First-principles data

Crystal & Space group & System & Theory & Strain-induced change in total energy [meV per atom] & Mean in-plane stress σ$_{∥}$ (positive = tensile) [GPa] \\
\hline
monoclinic Ca$_{2}$Mg$_{3}$Pd$_{2}$ & C2/m & +2% biaxial strain in the (001) plane & PET-OMat-S (machine-learned potential) & 3.515 & 1.176 \\